Calculated properties

WC predicts that an indium substitutional on calcium (In_{Ca}) in calcium molybdenum oxide (Ca6MoO8) (I4/mmm) (1 in 12) has a N(E) within ~0.4 eV of EF of 0.243 states/eV per atom, a spin polarisation in the vicinity of the Fermi level of 79.20 %, a total magnetic moment per cell of 3.8 μB and a maximum site-projected spin moment of 1.653 μB.